First-principles data

Formula  Space group  Case  Functional  Remark  Result
4H-silicon carbide  -  cobalt dopant on a silicon site, 4H, hexagonal silicon site, +1 charge state, defect density 1e20 cm⁻³, electron-phonon scattering neglected, isotropic average  HSE06 (partly with r2SCAN force constants) + T-matrix and Boltzmann transport  the same calculation in r2SCAN missed its lab check on dopants that give free carriers; from a small supercell, whose images affect the defect strongly  lattice thermal conductivity at 300 K (with only the defect's mass change) 290 W/(m K)
α-alumina  No. 167  carbon dopant on an oxygen site, charge state -1, 1 unpaired electron, free-carrier scattering neglected, defect concentration 1×10²⁰ cm⁻³, directionally averaged  r2SCAN + T-matrix and Boltzmann transport  this method missed its lab check on dopants that give free carriers; the defect's scattering is probably a little low; leaves out scattering by the defect's spin or reorientation  lattice thermal conductivity at 300 K (free paths limited by boundaries to 20 nm) 12.3 W/(m K); lattice thermal conductivity at 300 K (free paths limited by boundaries to 100 nm) 20.7 W/(m K); lattice thermal conductivity at 300 K (free paths limited by boundaries to 1000 nm) 30.9 W/(m K)
2H-aluminum nitride  -  tungsten dopant on an aluminum site, q = +3, defect density 1×10²⁰ cm⁻³, without phonon-carrier scattering, orientational average  HSE06 (partly with r2SCAN force constants) + T-matrix and Boltzmann transport  the same calculation in r2SCAN missed its lab check on dopants that give free carriers; the defect's scattering is probably a little low  lattice thermal conductivity at 300 K (free paths limited by boundaries to 20 nm) 23.9 W/(m K); lattice thermal conductivity at 300 K (free paths limited by boundaries to 100 nm) 41.5 W/(m K); lattice thermal conductivity at 300 K (free paths limited by boundaries to 1000 nm) 57.0 W/(m K)
beta-gallium oxide  No. 12  phosphorus dopant on an oxygen site, three-coordinate oxygen site (two Ga_tet neighbors), defect charge -1, P relaxed off-center, electron–phonon scattering not included, 1 × 10²⁰ defects per cm³, isotropic average  r2SCAN + T-matrix and Boltzmann transport  this method missed its lab check on dopants that give free carriers; the defect's scattering is probably a little low  lattice thermal conductivity at 300 K (with only the defect's force-constant change) 14.3 W/(m K)
AlSb  F-43m  Si on Sb's site, charge -1, no free-carrier scattering, 1e20 defects/cm³  r2SCAN + T-matrix and Boltzmann transport  this method missed its lab check on dopants that give free carriers; the defect's scattering is probably a little low  lattice thermal conductivity at 300 K (free paths limited by boundaries to 20 nm) 4.82 W/(m K); lattice thermal conductivity at 300 K (free paths limited by boundaries to 100 nm) 10.5 W/(m K); lattice thermal conductivity at 300 K (free paths limited by boundaries to 1000 nm) 20.5 W/(m K)
wurtzite gallium nitride  No. 186  sodium dopant on a gallium site, q = -2, defect density 1×10²⁰ cm⁻³, without phonon-carrier scattering, orientational average  HSE06 (partly with r2SCAN force constants) + T-matrix and Boltzmann transport  the same calculation in r2SCAN missed its lab check on dopants that give free carriers  lattice thermal conductivity at 300 K (with only the defect's mass change) 177 W/(m K)
periclase (magnesium oxide)  -  iron interstitial, 1 × 10^20 defects per cm^3, each with charge +2 and 4 unpaired electrons, no phonon scattering by free carriers  HSE06 (partly with r2SCAN force constants) + T-matrix and Boltzmann transport  the same calculation in r2SCAN missed its lab check on dopants that give free carriers; the defect's scattering is probably a little low; leaves out scattering by the defect's spin or reorientation  lattice thermal conductivity at 300 K (with only the defect's force-constant change, as if it had no mass) 32.0 W/(m K)
rhombohedral indium gallium zinc oxide (ZnInGaO₄)  No. 160  sulfur dopant on an oxygen site, 1×10^20 uncharged defects per cm³ at oxygen positions with 1 Ga and 3 Zn in the first shell, ordered lattice  PBEsol (partly with r2SCAN force constants) + T-matrix and Boltzmann transport  the same calculation in r2SCAN missed its lab check; the real, disordered material conducts heat much less well  lattice thermal conductivity at 300 K (perpendicular to c) 21.9 W/(m K); lattice thermal conductivity at 300 K (along c) 17.2 W/(m K)
diamond cubic silicon  -  tungsten substitutional, neutral defect with 2 unpaired electrons, concentration 1 × 10²⁰ cm⁻³  PBEsol (partly with r2SCAN force constants) + T-matrix and Boltzmann transport  the same calculation in r2SCAN missed its lab check; leaves out scattering by the defect's spin or reorientation; from a small supercell, whose images affect the defect strongly  lattice thermal conductivity at 300 K (with only the defect's mass change) 52.0 W/(m K); lattice thermal conductivity at 300 K (with only the defect's force-constant change) 80.9 W/(m K)
diamond-cubic Ge  Fd-3m  H on Ge's site, charge -3, H relaxed off the site, like an interstitial beside a vacancy, no free-carrier scattering  r2SCAN + T-matrix and Boltzmann transport  this method missed its lab check on dopants that give free carriers; rough, as its electronic state depends on the k-points; rough, as an atom is too loosely held to be harmonic; sensitive to a small gap between the defect's levels  lattice thermal conductivity at 300 K (1e17 defects/cm³) 60.1 W/(m K); lattice thermal conductivity at 300 K (1e18 defects/cm³) 57.9 W/(m K); lattice thermal conductivity at 300 K (1e19 defects/cm³) 45.7 W/(m K); lattice thermal conductivity at 300 K (1e20 defects/cm³) 21.0 W/(m K)
diamond (carbon)  -  zinc interstitial, defects of charge +2, ignoring scattering from mobile carriers  PBEsol (partly with r2SCAN force constants) + T-matrix and Boltzmann transport  the same calculation in r2SCAN missed its lab check on dopants that give free carriers; may not be converged in the phonon mesh; from a small supercell, whose images affect the defect strongly  lattice thermal conductivity at 300 K (1e17 defects/cm³) 2280 W/(m K); lattice thermal conductivity at 300 K (1e18 defects/cm³) 2070 W/(m K); lattice thermal conductivity at 300 K (1e19 defects/cm³) 1180 W/(m K); lattice thermal conductivity at 300 K (1e20 defects/cm³) 299 W/(m K)
zinc-blende aluminum arsenide  -  tin dopant on an arsenic site, charge -1, defect conc. 1E20 cm-3, w/o free-carrier scattering  r2SCAN + T-matrix and Boltzmann transport  this method missed its lab check on dopants that give free carriers  lattice thermal conductivity at 300 K (with only the defect's mass change) 61.4 W/(m K)
monoclinic hafnium oxide  No. 14  tungsten dopant on a hafnium site, q = +2, defect density 1×10²⁰ cm⁻³, without phonon-carrier scattering, orientational average  PBEsol (partly with r2SCAN force constants) + T-matrix and Boltzmann transport  the same calculation in r2SCAN missed its lab check on dopants that give free carriers; the defect's scattering is probably a little low; the change in the bonds probably reaches beyond the atoms calculated; the host's anharmonic force constants fit less well than usual  lattice thermal conductivity at 300 K (free paths limited by boundaries to 20 nm) 5.00 W/(m K); lattice thermal conductivity at 300 K (free paths limited by boundaries to 100 nm) 7.78 W/(m K); lattice thermal conductivity at 300 K (free paths limited by boundaries to 1000 nm) 10.8 W/(m K)
zinc-blende gallium antimonide  No. 216  silicon dopant on an antimony site, defects of charge -1, ignoring scattering from mobile carriers  PBEsol (partly with r2SCAN force constants) + T-matrix and Boltzmann transport  the same calculation in r2SCAN missed its lab check on dopants that give free carriers; the defect's scattering is probably a little low; the host's gap nearly or wholly closes in this functional  lattice thermal conductivity at 300 K (1e17 defects/cm³) 29.9 W/(m K); lattice thermal conductivity at 300 K (1e18 defects/cm³) 29.8 W/(m K); lattice thermal conductivity at 300 K (1e19 defects/cm³) 28.7 W/(m K); lattice thermal conductivity at 300 K (1e20 defects/cm³) 22.1 W/(m K); lattice thermal conductivity at 300 K (1e21 defects/cm³) 10.2 W/(m K)
zinc-blende boron nitride  -  iron dopant on a boron site, charge +1, defect conc. 1E20 cm-3, w/o free-carrier scattering  r2SCAN + T-matrix and Boltzmann transport  this method missed its lab check on dopants that give free carriers; the defect's scattering is probably a little low  lattice thermal conductivity at 300 K (free paths limited by boundaries to 20 nm) 56.7 W/(m K); lattice thermal conductivity at 300 K (free paths limited by boundaries to 100 nm) 137 W/(m K); lattice thermal conductivity at 300 K (free paths limited by boundaries to 1000 nm) 237 W/(m K)
zinc-blende GeSi  -  sodium interstitial, ordered structure, +1 charge state, defect concentration 1×10²⁰ cm⁻³, electron-phonon scattering neglected  PBEsol (partly with r2SCAN force constants) + T-matrix and Boltzmann transport  the same calculation in r2SCAN missed its lab check on dopants that give free carriers; the real, disordered material conducts heat much less well  lattice thermal conductivity at 300 K (with only the defect's force-constant change, as if it had no mass) 76.4 W/(m K)
zinc-blende gallium phosphide  No. 216  arsenic dopant on a phosphorus site, neutral charge state  HSE06 (partly with r2SCAN force constants) + T-matrix and Boltzmann transport  the same calculation in r2SCAN missed its lab check  lattice thermal conductivity at 300 K (1e17 defects/cm³) 114 W/(m K); lattice thermal conductivity at 300 K (1e18 defects/cm³) 113 W/(m K); lattice thermal conductivity at 300 K (1e19 defects/cm³) 105 W/(m K); lattice thermal conductivity at 300 K (1e20 defects/cm³) 71.5 W/(m K); lattice thermal conductivity at 300 K (1e21 defects/cm³) 33.5 W/(m K)
zinc-blende GaAs  F-43m  F on As's site, charge +2, F relaxed off the site, no free-carrier scattering, 1e20 defects/cm³  r2SCAN + T-matrix and Boltzmann transport  this method missed its lab check on dopants that give free carriers; the defect's scattering is probably a little low  lattice thermal conductivity at 300 K (free paths limited by boundaries to 20 nm) 4.81 W/(m K); lattice thermal conductivity at 300 K (free paths limited by boundaries to 100 nm) 8.03 W/(m K); lattice thermal conductivity at 300 K (free paths limited by boundaries to 1000 nm) 12.1 W/(m K)